First-principles data

| formula | space group | case | theory | result |
|---|---|---|---|---|
| Ba$_{3}$ZrRu$_{2}$O$_{9}$ | P6$_{3}$/mmc | O 1s XPS peak, reference: IrO2, in space group 136 | r²SCAN | XPS binding energy referenced to E$_{F}$ 528.94 eV; core-level shift (CLS) -1.06 eV; initial-state contribution to the core-level shift -1.37 eV; final-state relaxation component of ΔBE 0.31 eV |
| Ti$_{4}$C$_{3}$N | Pm$\bar{3}$m | C 1s XPS peak | HSE06 | XPS binding energy referenced to E$_{F}$ 281.57 eV |
| ZrCu2Zn20 | Fd-3m | Zr 3d core level, reference: zirconium, in space group 194 | r²SCAN | XPS binding energy referenced to E$_{F}$ 178.95 eV; core-level shift (CLS) 0.15 eV; initial-state contribution to the core-level shift 0.18 eV; final-state relaxation component of ΔBE -0.03 eV |
| Y5Ir3 | P4/ncc | Ir 4f core level, reference: iridium, in space group 225 | r²SCAN | XPS binding energy referenced to E$_{F}$ 59.73 eV; core-level shift (CLS) -1.07 eV; initial-state contribution to the core-level shift -1.40 eV; final-state relaxation component of ΔBE 0.33 eV |
| WAl$_{4}$ | Cm | W 4f XPS peak, reference: tungsten, in space group 229 | r²SCAN | XPS binding energy referenced to E$_{F}$ 30.20 eV; core-level shift (CLS) -1.20 eV; initial-state contribution to the core-level shift -1.04 eV; final-state relaxation component of ΔBE -0.16 eV |
| orthorhombic Ag$_{3}$Sn | - | Ag 3d XPS peak, reference: silver, in space group 225 | r²SCAN | XPS binding energy referenced to E$_{F}$ 368.60 eV; core-level shift (CLS) 0.30 eV; initial-state contribution to the core-level shift 0.28 eV; final-state relaxation component of ΔBE 0.03 eV |
| Ti$_{3}$GeC$_{2}$ MAX phase | - | Ge 3d XPS peak, reference: germanium, in space group 227 | r²SCAN | XPS binding energy referenced to E$_{F}$ 28.85 eV; core-level shift (CLS) -0.51 eV; initial-state contribution to the core-level shift -0.16 eV; final-state relaxation component of ΔBE -0.34 eV |
| V$_{2}$C | P$\bar{3}$m1 | V 2p XPS peak, reference: vanadium, in space group 229 | r²SCAN | XPS binding energy referenced to E$_{F}$ 512.90 eV; core-level shift (CLS) 0.80 eV; initial-state contribution to the core-level shift 0.69 eV; final-state relaxation component of ΔBE 0.11 eV |
| B20 CoSi | P213 | Co 2p core level, reference: CoTe2, in space group 164 | r²SCAN | XPS binding energy referenced to E$_{F}$ 778.45 eV; core-level shift (CLS) 0.39 eV; initial-state contribution to the core-level shift 0.39 eV; final-state relaxation component of ΔBE 0.00 eV |
| cubic BaVO$_{3}$ | - | O 1s XPS peak, reference: IrO2, in space group 136 | r²SCAN | XPS binding energy referenced to E$_{F}$ 528.76 eV; core-level shift (CLS) -1.24 eV; initial-state contribution to the core-level shift -1.44 eV; final-state relaxation component of ΔBE 0.20 eV |
| TiRh | P4/mmm | Ti 2p core level, reference: titanium, in space group 194 | r²SCAN | XPS binding energy referenced to E$_{F}$ 453.88 eV; core-level shift (CLS) 0.08 eV; initial-state contribution to the core-level shift 0.63 eV; final-state relaxation component of ΔBE -0.54 eV |
| NiAl$_{3}$ | Pnma | Ni 2p3/2 XPS peak | HSE06 | XPS binding energy referenced to E$_{F}$ 851.49 eV |